Simulation summary

Within LAK on r2SCAN geometries, an In atom (bonded to 6 O at 2.09 to 2.31 Å) in a-InZnO (In:Zn = 1:5) (non-defective cell, melt-quench realization 5) (remark: such values missed their lab check, which had only other elements; a learned potential made the glass) is found to have an indium-115 quadrupolar coupling C_Q of 192 MHz.
Within r2SCAN-D4//rev-vdW-DF2, the sublimation 1/2 Zn2(C17H32N3)2(Et)2(s) → ZnC19H37N3(g) (C17H32N3 has SMILES CCN(CC)C(=NC1CCCCC1)[N-]C1CCCCC1) (molecular crystal, space group P-1) (remark: the same calculation in rev-vdW-DF2 missed its lab check on differences between like compounds) is found to have an electronic energy change on sublimation (no vibrational terms) of 155.3 kJ/mol and a heat of sublimation at 298 K of 152.0 kJ/mol.
HfC [Fm3̄m] (fully relaxed (001)[110] shear deformation) was studied in r2SCAN, where its stored elastic energy under 21% shear deformation equals 296.5 meV/atom, its stored elastic energy under 24.5% shear deformation equals 386.7 meV/atom, its stored elastic energy under 28% shear deformation equals 478.2 meV/atom and its stored elastic energy under 31.5% shear deformation equals 566.2 meV/atom.
the Langmuir–Hinshelwood step TiCl₄(a) + Si(a) → TiCl₃(a) + SiCl(a) on the Si/Ti-terminated (0001) face of Ti₅Si₃ was studied in harmonic transition-state theory on rev-vdW-DF2 (remark: this method missed its lab check on barriers; the program warned about an electronic state; only an estimate, as no saddle converged), where its log10(k_f/s⁻¹) at 200 °C, per site at unit coverages equals 6.6, its log10(k_f/s⁻¹) at 300 °C, per site at unit coverages equals 7.7, its log10(k_f/s⁻¹) at 400 °C, per site at unit coverages equals 8.5 and its base-10 logarithm of the per-site reverse rate constant in s⁻¹ at 300 °C and unit coverages equals -0.2.
N on O's site next to Ti on In's site in bixbyite In2O3 [Ia-3] (charge +2, on the In site with 6 O at 2.13 to 2.23 Å, atom: Ti with 1 N at 1.93 Å and 5 O at 1.98 to 2.06 Å, part of the defect) was studied in r2SCAN, where its net Bader charge on Ti in the ground state equals 2.20 e.
An O atom (bonded to 3 Ga; 3.60 Å from the defect) at an O vacancy holding one H (charge -1; as H on metal; the missing O was bonded to 3 Ga; nearest metals Ga at 2.0 Å, Ga at 2.0 Å, Ga at 2.6 Å, Ga at 2.7 Å and Ga at 3.0 Å) in am-Ga₂O₃ was studied in HSE06 on r2SCAN geometries (remark: such values missed their lab check; a learned potential made the glass; metals trap two of the electrons), where its ¹⁷O NMR quadrupolar coupling parameter C_Q equals 4.68 MHz.
Within LAK on r2SCAN geometries, an O atom (bonded to 3 In and 1 Zn; 2.66 Å from the defect) at an O vacancy holding one H (charge +1; as H on metal; the missing O was bonded to 4 In; nearest metals In at 2.1 Å, In at 2.3 Å, In at 2.3 Å, In at 2.5 Å and In at 3.1 Å) in amorphous In-Ga-Zn oxide (In:Ga:Zn = 3:1:1) (remark: such values missed their lab check; a learned potential made the glass) is found to have a ¹⁷O NMR quadrupolar coupling parameter C_Q of -1.18 MHz.
The C interstitial in monoclinic ZrO₂ [P2₁/c] (total magnetization (μB): 1 for q = +3, 0 for q = +2, metastable minimum for q = +3) was studied in HSE06 (remark: one charge is never the lowest (negative U); such values missed their lab check), where its FWHM at 0 K of the luminescence from electron capture by a centre of charge +3 equals 0.68 eV.
An O vacancy paired with the H interstitial in monoclinic HfO₂ [P2₁/c] (O site type: 4 × Hf at mean 2.20 Å, spin polarization 0 μB at q = -1 and 1 μB at q = -2) was studied in HISS (remark: the host also self-traps holes; such values missed their lab check), where its PL band width W(0 K) for hole capture by the -2 state equals 0.48 eV.
The reaction O-Ta(NtBu)(NEtMe)2* + H2O → O-Ta(NtBu)(NEtMe)(OH)* + HNEtMe (co-reactant's ligand exchange; following O-H* + Ta(NtBu)(NEtMe)3 → O-Ta(NtBu)(NEtMe)2* + HNEtMe; the grafted Ta is bonded to one O of the surface) on α-cristobalite SiO₂(101) surface with 4.9 single silanol groups/nm² (A_cell = 1.63 nm²) was studied in RPBE//r2SCAN+rVV10 (remark: not checked against measurements; the reference surface relaxed to a lower form), where its ΔE_ads of the pre-reaction complex (negative when bound) equals -0.26 eV, its ΔE_rxn (separated reactants → separated products) equals -0.49 eV, its reaction energy at the best site found, after byproduct desorption and relative to the separated reactants equals -0.74 eV, its reaction energy ΔE_r before product desorption, referenced to the separated reactants equals -0.16 eV and its desorption energy of the gas-phase product equals -0.33 eV.
zb-GaN:Be,Hf with Be on 8.33% and Hf on 8.33% of cation sites (zero stress, one Ga₄₀Be₄Hf₄N₄₈ special quasirandom structure (SQS)) was studied in PBEsol (remark: not checked against measurements), where its energy relative to the wurtzite phase equals 5.3 meV per formula unit.
the reaction Rh(cod)(Cp)* → Rh(cod)* + (Cp)* on Rh(111) precovered with 7.6 CO per nm² (1.57 nm² cell, cod: 1,5-cyclooctadiene) was studied in harmonic transition-state theory on optB88-vdW//rev-vdW-DF2 (remark: the same calculation in rev-vdW-DF2 missed its lab check on clean surfaces' barriers; the path may rise further; only an estimate, as no saddle converged; may be too fast, as any rise to the separated fragments isn't counted), where its log10 of the rate constant of the forward reaction in s⁻¹ at 200 °C equals 8.9, its log10 of the rate constant of the forward reaction in s⁻¹ at 300 °C equals 9.5 and its log10 of the rate constant of the forward reaction in s⁻¹ at 400 °C equals 9.9.